Al<sub>2</sub>BeSiN<sub>4</sub> (space group #121) / DD-r2SCANH / calculated E<sub>g</sub>: 5.71 eV